Computed values

Calculations on Br6In2MnSn in P21/c with r²SCAN+U+rVV10 yield a shortest Mn–Br distance of 2.69 Å, a shortest Sn–Br distance of 2.95 Å and a shortest In–Br distance of 3.21 Å.
With r²SCAN, we obtain for monobasic potassium phosphate in Cc an electron DOS effective mass of 0.53 mₑ, a CB effective density of states at room temperature of 9.7e+18 per cm³, an energy distance from the lowest conduction band to the next of 0.60 eV, an effective mass of a hole (m*_h) of 40 mₑ, a density of states effective mass of holes of 18 mₑ and a valence band effective density of states N_v at room temperature of 1.9e+21 per cm³.
Calculations on CoKNpS3 in P21/m with r²SCAN yield an electronic density of states at the Fermi level N(E_F) of 0.19 per eV per atom.
Calculations on Mn2Cm2O7 in Fd-3m with r²SCAN+U yield a Mn local moment of 2.89 μB and a Cm magnetic moment of 6.17 μB.
Calculations on K2PtRh2Se6 in C2/m with r²SCAN+rVV10 yield an atomic volume of 24.4 Å3/atom.
With r²SCAN, we obtain for GeNi4Zn3 in I4/mmm a shear modulus of elasticity of 44.4 GPa, a Young's modulus of 123 GPa, a lateral contraction ratio ν of 0.38, a theoretical density of 8.93 g cm⁻³, a modulus of hydrostatic compression of 171 GPa and a universal anisotropy factor A_U of 11.
With r²SCAN, we obtain for In3LaPt3 in P63/m a (ρλ)_max (worst transport axis) of 29.3 ×10⁻¹⁶ Ω m².
Calculations on La2PdTe3 in Pnma with r²SCAN+rVV10 yield a Te 5s-band center vs. VBM (occupied states) of -11.28 eV, a number of electrons in occupied 5p states per Te atom of 4.4 and a Te 5p-band center vs. VBM (occupied states) of -2.92 eV.
With r²SCAN+U+rVV10, we obtain for vanadyl molybdate in Cm a dE_g/dP of -15.2 meV/GPa, a theoretical slope of E_g versus the natural logarithm of volume of 1.24 eV, a theoretical a_V (lowest direct gap) of 0.86 eV, a d ln μ/d ln V of the magnetic moment μ of 0.03 and a modulus of hydrostatic compression of 81.7 GPa.
With r²SCAN+rVV10, we obtain for Cs2KNaSe2 in Ibam an atomic volume of 35.8 Å3/atom.
With r²SCAN, we obtain for Sc5Sn2 in C2/c an average Bader charge of Sc of 0.91 e and an average Bader charge of Sn of -2.27 e.
With r²SCAN, we obtain for MgNb4Ir5 in P4/mmm a small-sphere absorption in water over the 400–700 nm range of 9.3 μm²/μm³ and a small-sphere absorption in water over the 700–1350 nm range of 6.4 μm²/μm³.